First-principles data

* NaAuPbTe2 (P-1), Sr substituting for Pb, 1 in 6: DFT (r2SCAN) energy of substitution -2.98 eV
* intermetallic Pt7Sn (Fm-3m), Pd dopant on a Pt site (Pd_Pt) (next to 12 Pt), substituted fraction x = 1/28: DFT (r2SCAN) energy of substitution -0.10 eV
* Ta5VSn2 (P-4m2), Mo substituting for V, 1 in 4: SevenNet-0 (machine-learned potential) energy of substitution -0.35 eV
* tricobalt nitride (P6_322), Sb dopant on a Co site (Sb_Co), substituted fraction x = 1/18: hybrid DFT (HSE06) (remark: doubtful) energy of substitution -0.39 eV
* intermetallic TaAl2 (Pnma), Mn dopant on a Ta site (Mn_Ta), substituted fraction x = 1/8: DFT (r2SCAN) energy of substitution 0.44 eV
* In1 P1 S1 Zn1 (R3m), Ga dopant on a Zn site (Ga_Zn), substituted fraction x = 1/7: r²SCAN+D3(BJ)-ATM energy of substitution 1.29 eV
* In2Al2PSb3 (Pm), Sn substituting for Sb (site 1 of 3), 1 in 12: optB86b-vdW (remark: doubtful: it includes the strain energy of another functional's geometry) energy of substitution 0.56 eV
* mitrofanovite Pt3Te4 (R-3m), N dopant on a Te site (N_Te) (site 2 of 2), substituted fraction x = 1/16: DFT-PBEsol energy of substitution 3.41 eV